DFT results

compound	symmetry	theory	ω_log (r2SCAN) [meV]	clean-limit London penetration depth (r2SCAN) [nm]	intrinsic coherence length ξ0 from r²SCAN [nm]	r2SCAN-calculated λ × mean-squared phonon energy [meV²]
LiCa2Zn	Fm-3m	r2SCAN meta-GGA	12.1	48	5028	106